First-principles data

Al₂ScInN₄ (space group P4mm) by PET-OMAD-S (machine-learned potential) (remark: without LO-TO splitting) => highest-frequency Γ mode without LO–TO splitting 762 cm-1
BeZnS₂ (space group R3m) by PET-OMAD-S (machine-learned potential) (remark: without LO-TO splitting) => highest-frequency Γ mode without LO–TO splitting 578 cm-1